monoclinic Pb5AgCl12 (C2/m, No. 12)
functional: r2SCAN+rVV10
magnetic moment: 0.00 μB per atom

orthorhombic In8Ag3La3 (Immm, No. 71)
functional: DFT-r2SCAN
shear modulus: 34.5 GPa
Young's modulus: 87.7 GPa
Poisson coefficient: 0.27
theoretical density: 7.86 g/cm³
bulk modulus: 64.1 GPa
A^U: 0.65